Calculated properties

PdNi (P-6m2, no. 187), (10-10) in-plane biaxial strain of -0.75% / AM05 / net magnetic moment 0.54 μB/atom
Cu2FeSnS4 (I-42m, no. 121) / DFT-PBE / net magnetic moment 0.49 μB/atom
ordered K0.5Na0.5CrF4 (Immm, no. 71) / DFT-PBEsol / net magnetic moment 0.50 μB/atom
Na2CoAlF7 (Imma, no. 74) / PBE+U / net magnetic moment 0.00 μB/atom